First-principles data

At the r²SCAN level, MgPd5Ag2 in I4/mmm, No. 139 shows a bulk modulus of 141 GPa.
According to r2SCAN+rVV10, ZnGa2Te3Se in P1, No. 1 has a V_zz(Zn) of 0.62 ×10²¹ V/m², a η_Q(Zn) of 0.49, an unsigned quadrupole coupling constant (QCC) of Zn of 1.84 MHz, a highest-frequency Zn NQR line of 0.528 MHz, a V_zz(Se) of -19.8 ×10²¹ V/m² and a η_Q(Se) of 0.54.